First-principles data

Ta on Se's site in free-standing monolayer 2H-WSe2 | HSE06 hybrid DFT | highest stable charge state: 1 e | lowest stable charge state: -1 e
Cu at the Σ11 (113)[1-10] symmetric tilt grain boundary in bcc Mo, substituting on the most open Mo site, one solute atom per 0.99 nm² | r2SCAN meta-GGA (remark: this method missed its lab check) | E_seg relative to a substitutional site in bulk Mo (negative if bound): -0.29 eV
amorphous In-Ga-Zn oxide (In:Ga:Zn = 2:1:1), O atom (bonded to 1 In, 1 Ga and 1 Zn; 2.93 Å from the defect) at an O vacancy with one H 2.3 Å away (charge -1; as H on metal; the missing O was bonded to 1 In and 2 Ga; the metals nearest to the vacant site are Ga at 1.7 Å, In at 1.7 Å, Ga at 2.2 Å, Zn at 3.2 Å and In at 3.2 Å) | r2SCAN meta-GGA (remark: such values missed their lab check; a learned potential made the glass; it may ionize in a larger cell; metals trap two of the electrons, and in HSE06 such forms are almost never as stable as charge +1) | ¹⁷O QCC (C_Q): 5.96 MHz | electric-field-gradient (EFG) asymmetry η: 0.51
polar Pca2₁ phase of HfO2 with 9.38 cat.% Y and 9.38 cat.% V, zero stress, single Hf26Y3V3O64 SQS, homogeneous polarization switching via the tetragonal phase | DFT-LDA (remark: not checked against measurements) | transition-state energy for polarization switching, relative to the initial polar state: 44.1 meV per formula unit | E_reversed − E_initial (dopants fixed in place): 9.7 meV per formula unit | spontaneous polarization Ps (half the switched charge along c): 46.7 μC/cm²
hexagonal GaN, B-Li pair (B_Ga–Li_Ga), charge -1, spin 1/2, about C1 symmetry, nucleus: Ga with 4 N at 1.94 to 2.00 Å, 3.27 Å from the atom with the most spin | HSE06 hybrid DFT (remark: the sign means little, as η is near 1) | nuclear quadrupole coupling constant (NQCC) of gallium-69: 6.82 MHz | EFG asymmetry (Vxx − Vyy)/Vzz: 0.90
Si-I, substitutional Tc dopant, total spin moment of 2 μB in the +1 charge state and 1 μB in the 0 charge state | HSE06 hybrid DFT (remark: such values missed their lab check) | E_rel (q = +1, from the q = 0 geometry): 0.07 eV | SHR in charge state +1, from the geometry of charge state 0: 2.1 | ħΩ (charge +1, +1/0 configuration coordinate): 35 meV | E_rel (q = 0, from the q = +1 geometry): 0.08 eV | SHR in charge state 0, from the geometry of charge state +1: 2.2 | ħΩ (charge 0, +1/0 configuration coordinate): 37 meV
reaction Ni(EtCp)2* → Ni(EtCp)* + (EtCp)* on Al/Ni-terminated NiAl(110) precovered with 1.8 CH3CH(CH2)CH3 per nm², A = 1.64 nm² | r²SCAN+rVV10//rev-vdW-DF2 (remark: the same calculation in rev-vdW-DF2 missed its lab check on clean surfaces' barriers; DFT didn't follow the whole path; it binds differently on the clean surface; the clean surface's value is doubtful) | transition-state energy relative to that on the clean surface, both referenced to the gas phase: 0.21 eV
CoSi2 [Fm-3m], cubic fluorite phase, [211] tensile loading, zero lateral and shear stresses | r2SCAN meta-GGA (remark: past the first instability in r2SCAN) | lateral strain in the [01-1] direction at 17.5% elongation: -9.0 % | lateral strain in the [01-1] direction at 20% elongation: -9.7 % | lateral strain in the [01-1] direction at 22.5% elongation: -10.5 % | lateral strain in the [01-1] direction at 25% elongation: -11.6 % | lateral strain in the [01-1] direction at 26.2% elongation: -12.2 % | lateral strain in the [01-1] direction at 27.5% elongation: -13.5 %
cyclo[CH2CHCHCH2CHCHCHCH]* + O* → cyclo[CH2CHCHCHCHCHCHCH]* + OH* on Rh(100) | r²SCAN+rVV10//rev-vdW-DF2 (remark: not checked against measurements) | energy change of the surface reaction, each species adsorbed on its own: -0.54 eV
free-standing rock-salt (Fm-3m) AlN(100) slab with 8 cation layers, 2×2 surface unit cell, area 32 Å², H2O adsorbed on both sides, 2 on each | PBEsol on r²SCAN+rVV10 geometries (remark: not checked against measurements) | parent bulk energy referenced to wurtzite (P63mc): 207.2 meV per cation
free-standing wurtzite (P6_3mc) AlN(10-10) slab with 6 cation layers, 3×2 cell, bare, 1 In_Al per 92 Å² cell, dopants in the second cation layer | LDA on r²SCAN+rVV10 geometries (remark: not checked against measurements) | solution energy (taking up wurtzite InN and giving off wurtzite AlN): 0.364 eV per In | doping-induced change in the vacuum level difference (dopant-side surface minus opposite surface): -0.07 eV
rutile GeO2, Mn dopant on a Ge site, total spin moment of 3 μB in the 0 charge state and 4 μB in the -1 charge state | HSE06 + one-dimensional multiphonon theory (remark: a lower electronic state was found; such values missed their lab check badly, and real capture can be far faster) | direct multiphonon electron capture cross-section at room temperature, charge state 0: 6.6e-16 cm² | direct multiphonon electron capture cross-section at 150 K, charge state 0: 9.7e-16 cm² | direct multiphonon electron capture cross-section at 450 K, charge state 0: 5.1e-16 cm² | Cn (300 K, direct multiphonon capture, defect charge q = 0 before capture): 1.5e-08 cm³/s | activation energy of the electron capture cross-section near 300 K, charge state 0: -0.02 eV